Computed values

1. trigonal GeSi₆C (space group P3m1): revTPSS density of states within about 0.2 eV of the Fermi energy 0.109 states/eV per atom
2. orthorhombic CrNb₂CN₂ (space group Immm): DFT-r2SCAN formation enthalpy -0.84 eV/atom